{"compound": "trigonal Mg5ZnO6", "space_group": "P-3m1", "system": "+0.75% biaxial strain parallel to (0001)", "method": "DFT (r2SCAN)", "energy difference ΔE with respect to the unstrained lattice [meV/atom]": 1.171, "average in-plane stress (σxx + σyy)/2 (tensile > 0) [GPa]": 2.970}
{"compound": "orthorhombic HgO", "system": "[100], [001] shear strain component = +2.25%", "method": "PET-OMAD-S+D3(BJ) (machine-learned potential)", "energy difference ΔE with respect to the unstrained lattice [meV/atom]": 0.292, "stress in shear [GPa]": 0.269}
{"compound": "zinc-blende ZnO", "system": "+1.6% biaxial strain parallel to (110)", "method": "Tersoff (force field)", "energy difference ΔE with respect to the unstrained lattice [meV/atom]": 4.784, "average in-plane stress (σxx + σyy)/2 (tensile > 0) [GPa]": 4.143}
{"compound": "Sc2Se3", "space_group": "Immm", "system": "+1% uniaxial strain along [010], other dimensions held", "method": "DFT (r2SCAN)", "energy difference ΔE with respect to the unstrained lattice [meV/atom]": 1.007, "σ (uniaxial, tension positive) [GPa]": 1.413}
{"compound": "chalcopyrite AgGaSe2", "space_group": "I-42d", "system": "uniaxially strained by +2.4% along [110], zero transverse strain", "method": "optB86b-vdW", "energy difference ΔE with respect to the unstrained lattice [meV/atom]": 3.570, "σ (uniaxial, tension positive) [GPa]": 1.961}
{"compound": "orthorhombic Ga3AlSb4", "space_group": "Amm2", "system": "uniaxial strain ε = -1.2% along [001]", "method": "SOGGA", "energy difference ΔE with respect to the unstrained lattice [meV/atom]": 0.756, "σ (uniaxial, tension positive) [GPa]": -0.663}
{"compound": "orthorhombic FeSeS", "space_group": "Pmn21", "system": "[010], [001] shear strain component = +2.25%", "method": "DFT (r2SCAN)", "energy difference ΔE with respect to the unstrained lattice [meV/atom]": 3.047, "stress in shear [GPa]": 2.905}
{"compound": "triclinic BeAg2GeTe3Se", "space_group": "P1", "system": "+3% biaxial strain parallel to (001)", "method": "PET-OMAD-S (machine-learned potential)", "energy difference ΔE with respect to the unstrained lattice [meV/atom]": 7.241, "average in-plane stress (σxx + σyy)/2 (tensile > 0) [GPa]": 1.412}
{"compound": "tetragonal Cu2InGaSe4", "space_group": "I-4", "system": "uniaxial strain ε = +2% along [110]", "method": "DFT (r2SCAN)", "energy difference ΔE with respect to the unstrained lattice [meV/atom]": 2.103, "σ (uniaxial, tension positive) [GPa]": 1.446}
{"compound": "orthorhombic MgHgBeS3", "space_group": "Imm2", "system": "-4.5% biaxial strain parallel to (001), zero out-of-plane strain", "method": "DFT (LDA)", "energy difference ΔE with respect to the unstrained lattice [meV/atom]": 42.25, "average in-plane stress (σxx + σyy)/2 (tensile > 0) [GPa]": -8.234}
{"compound": "monoclinic Cd3ZnS3Te", "space_group": "Pm", "system": "-1% biaxial strain parallel to (010)", "method": "DFT (r2SCAN)", "energy difference ΔE with respect to the unstrained lattice [meV/atom]": 1.343, "average in-plane stress (σxx + σyy)/2 (tensile > 0) [GPa]": -0.820}
{"compound": "tetragonal Cu2HgSnTe4", "space_group": "I-42m", "system": "+2.25% biaxial strain parallel to (001)", "method": "DFT (LDA)", "energy difference ΔE with respect to the unstrained lattice [meV/atom]": 4.972, "average in-plane stress (σxx + σyy)/2 (tensile > 0) [GPa]": 1.263}
{"compound": "rhombohedral GaAlB3N5", "space_group": "R3m", "system": "-0.75% biaxial strain parallel to (0001)", "method": "DFT (PBEsol)", "energy difference ΔE with respect to the unstrained lattice [meV/atom]": 1.743, "average in-plane stress (σxx + σyy)/2 (tensile > 0) [GPa]": -4.827}
{"compound": "trigonal MgZn2O3", "space_group": "P3m1", "system": "+4.5% biaxial strain parallel to (0001), zero out-of-plane strain", "method": "PET-OMat-S+D3(BJ) (machine-learned potential)", "energy difference ΔE with respect to the unstrained lattice [meV/atom]": 42.87, "average in-plane stress (σxx + σyy)/2 (tensile > 0) [GPa]": 11.55}
{"compound": "cubic double perovskite Sr2AlNbO6", "system": "uniaxial strain ε = +4.5% along [111]", "method": "PET-MAD-S 1.6+D3(BJ) (machine-learned potential)", "energy difference ΔE with respect to the unstrained lattice [meV/atom]": 20.81, "σ (uniaxial, tension positive) [GPa]": 12.48}
{"compound": "orthorhombic CaMgSeS", "space_group": "Amm2", "system": "uniaxial strain ε = -2.4% along [010]", "method": "rSCAN", "energy difference ΔE with respect to the unstrained lattice [meV/atom]": 3.088, "σ (uniaxial, tension positive) [GPa]": -1.699}